Calculated properties

At the HISS level, an O vacancy with added 2 H near the interface of amorphous SiO2 on amorphous InGaZnO4 (model 2) (0.5 Å into the amorphous InGaZnO4 from interface 1) (remark: one site in one model; includes a wider rearrangement of the stack; not checked against measurements) shows an Eb relative to 2 free H atoms (positive if bound), at fixed charge q = 0 of 5.53 eV and a −ΔE for the capture of 2 free H atoms, EF at the CBM of a-InGaZnO4 of 5.53 eV.
According to DFT-r2SCAN, V_O + 2 H near the a-Al2O3/a-InGaZnO4 interface (5.1 Å into the amorphous Al2O3 from interface 2) (remark: one site in one model; includes a wider rearrangement of the stack; a lower structure may be missing; the passivant doesn't stay bonded at the defect; an unsure charge correction; not checked against measurements) has a total energy gain from adding 2 free H atoms, with the Fermi level at the top of the valence band of amorphous InGaZnO4 of 8.73 eV, an Eb relative to 2 free H atoms (positive if bound), EF at midgap of a-InGaZnO4 of 7.22 eV and a −ΔE for the capture of 2 free H atoms, EF at the CBM of a-InGaZnO4 of 5.70 eV.